Within r2SCAN meta-GGA, LaHfAuAs3 (P21/m) is found to have a n(La 5d) per atom summed over filled states of 2.0, a n(La 4f) per atom summed over filled states of 0.2, a centre of gravity of the occupied La 4f states with respect to the Fermi energy of -1.48 eV, a n(Hf 5d) per atom summed over filled states of 2.9, a n(Au 5d) per atom summed over filled states of 9.6 and a centre of gravity of the occupied Au 5d states with respect to the Fermi energy of -4.73 eV. The Mössbauer signal from 99Ru nuclei in B4Ru3Sc (Cmcm, #63) was studied in r2SCAN meta-GGA, where its mean isomer shift δ with respect to metallic ruthenium equals -0.15 mm/s. Within r2SCAN meta-GGA, Al16Pt7Zr6 (Fm-3m, #225) is found to have an interband part of Im ε(ω) at a photon energy of 0.5 eV of 38, an interband part of Im ε(ω) at a photon energy of 0.75 eV of 20, an interband part of Im ε(ω) at a photon energy of 1 eV of 21, an interband part of Im ε(ω) at a photon energy of 1.25 eV of 20, an interband part of Im ε(ω) at a photon energy of 1.5 eV of 21 and an interband part of Im ε(ω) at a photon energy of 2 eV of 18. Within r2SCAN meta-GGA, Al4Pd3Ru (P4/mmm, #123) is found to have an interband part of Im ε(ω) at a photon energy of 3 eV of 6.8 and an interband part of Im ε(ω) at a photon energy of 5 eV of 5.7.